First-principles data

- a-InGaZnO4 with a surface OH coverage of 6.9 per nm², reaction [C4H9S]* + Ru(tmm)(CO)3 → [C4H9S]Ru(tmm)(CO)2* + CO (Ru(tmm)(CO)3 = tricarbonyl(trimethylenemethane)ruthenium) at a full inhibitor layer of butanethiol (bound by BuSH + OH* → C4H9S* + H2O; 5.2 per nm²), 1.16 nm² cell, gas at 10 Pa: transition-state theory on r2SCAN+rVV10 (remark: not checked against measurements; a higher saddle may lie on the way; from a constrained structure, not a true saddle; one patch of a glass that a learned potential made; the slab has a lower form; with estimated vibrations) activation energy for reaction out of the adsorbed state from the Arrhenius equation at 250 °C 2.90 eV, log10 of the pre-exponential factor for the reaction from the adsorbed state in s⁻¹ at 250 °C 12.9, log10 of the rate constant from the adsorbed state in s⁻¹ at 250 °C -15.0, log10(k_rev/s⁻¹) at 250 °C 12.4, lg of the reactive collision probability at the surface at 250 °C -28.4
- dehydrated a-SiO2 (1.4 free OH nm⁻², strained and exposed Si), reaction Si3H8 → SiH2(SiH3)* + SiH3* (opening one of the surface's Si-O bonds), 1.45 nm² cell: r2SCAN+rVV10 (remark: one patch of a glass that a learned potential made; the slab has a lower form) length of the new Si-O bond in the product 1.68 angstrom, length of the new Si-Si bond in the product 2.33 Å